DFT results

When a Ni_In center in bixbyite In2O3 in No. 206 (charge 0, spin 1/2, on the In site with 6 O at a mean 2.18 Å, about Ci symmetry, nucleus: In with 6 O at 2.14 to 2.27 Å, 3.3 Å from the atom with the most spin, mean of 2 alike) is calculated with DD-PBE0 on HSE06 geometries, the e²Qq/h of ¹¹⁵In is 165 MHz and the N↑ − N↓ in the atom's Voronoi cell is 0.000 electrons.
We ran PBEsol on HSE06 geometries on Zn_Ga–H_i in monoclinic InGaZnO4 in No. 10 (Ga and Zn ordered in rows, charge +1, spin 1/2, about C1 symmetry, nucleus: In with 6 O at 2.15 to 2.24 Å, 4.66 Å from the atom with the most spin) and found that its e²Qq/h of ¹¹⁵In is 181 MHz and its N↑ − N↓ in the atom's Voronoi cell is 0.000 electrons.